DFT results

[LAK on r²SCAN geometries] non-crystalline Ga₂O₃, Ga atom (bonded to 4 O; to 5 O without the defect; 3.67 Å from the defect) at an O vacancy (charge 0; the missing O was bonded to 4 Ga; nearest metals Ga at 2.0 Å, Ga at 2.1 Å, Ga at 2.3 Å, Ga at 2.3 Å and Ga at 3.1 Å) (remark: such values missed their lab check; a learned potential made the glass): ⁷¹Ga QCC (C_Q) = 16.6 MHz
[ωB97M-V/C-PCM//B3LYP-D4] H₃PO₄-assisted hydrolysis of the Si–Ge bond in the SiGe cluster model SiH₂(OH)-GeH₃ in aqueous solution, 3 more waters included explicitly, 1 mol dm⁻³ etchant, proceeds directly with no adduct (remark: this method missed its lab check; ωB97M-V's barriers for Ge and SiGe are far above those from measured etch rates): overall free-energy barrier ΔG‡ (25 °C, largest climb from the reactants or any earlier minimum) = 106.4 kJ/mol, decadic logarithm of the Eyring–Polanyi rate per bond in s⁻¹ at 25 °C with etchant at 1 mol dm⁻³ = -5.8
[PBE0-D3(BJ) on r²SCAN+rVV10 geometries] glassy In₂O₃, reaction In-O + H2 → In-H + H-O of one molecule with one In-O bond, at one representative 2.24 Å In–O bond, attacked In coordinated by 6 O, leaving O by 4 In at 97°, 99° and 111° to that bond (remark: barely checked against measurements; a learned potential made the glass; probably about 0.2 eV too low, to judge by coupled cluster on molecules; the search is unsure in glasses with a metal; reducing the cations instead may be far more favourable): energy of the transition state with respect to the separated reactants (free molecule and glass) = 1.71 eV, activation barrier ΔE‡ referenced to the molecule's most stable precursor state at the bond = 0.34 eV
[r²SCAN] amorphous In-Ga-Zn oxide (In:Ga:Zn = 1:4:1), O atom (of a hydroxyl; neighbours Ga at 1.83 Å (which has 4 O), Zn at 2.01 Å (5 O); H at 1.008 Å; 1.01 Å from the defect) at interstitial H (charge +1; as a hydroxyl; nearest metals Ga at 2.3 Å, Ga at 2.4 Å, Zn at 2.5 Å, Zn at 2.6 Å and Ga at 3.1 Å) (remark: such values missed their lab check; a learned potential made the glass): ¹⁷O C_Q = 5.42 MHz, quadrupole asymmetry parameter η = 0.47
[PBEsol ΔSCF on r²SCAN+rVV10 geometries] α-cristobalite SiO2(101) with 2.4 OSiMe3 and 2.4 OH per nm², O atom (in a molecule with no bond to the surface; bonded to H and O; donating an H bond to O; one of 2 alike) of intact adsorbed H2O2, coverage 0.61 per nm² (remark: its lab check passed, but had no case like this; one of several forms of this termination; at best metastable, as a reacted form is lower; less sure, as electrons probably drifted into a level that the hole pulls down): O 1s core-level binding energy (CLBE, from the surface's pre-adsorption vacuum level, aligned to one measured peak) = 538.41 eV, oxygen 1s core-electron binding energy shift (ΔCEBE) from the same level in the substrate = 1.19 eV
[PBEsol] NiAl (CsCl-type) Σ9[11̄0](221) STGB with Mn on Ni sites, GB solute coverage = 4.06 atoms nm⁻² (remark: a lower structure may exist): magnetic moment of the Mn impurity = 2.54 Bohr magnetons
[HISS] ordered Hf₀.₅Zr₀.₅O₂ (Pc, monoclinic), (V_O–V_O) defect complex, on the O site with 2 Hf + 1 Zr neighbours at a mean 2.11 Å and the O site with 2 Hf + 2 Zr neighbours at a mean 2.19 Å, net spin 1 μB at charge -1 and 0 μB at charge -2, metastable configuration at charge -1 (remark: one charge is never the lowest (negative U); such values missed their lab check): classical (Franck-Condon) emission energy for radiative electron capture at charge -1 = 0.08 eV, vertical optical transition energy for electron ionization at q = -2 = 1.67 eV
[r²SCAN with semicore states] amorphous In-Zn oxide (In:Zn = 1:5), O atom (bonded to 2 In and 1 Zn at 1.95 to 2.06 Å), defect-free, quenched sample 3 (remark: such values missed their lab check; a learned potential made the glass): ¹⁷O C_Q = 5.36 MHz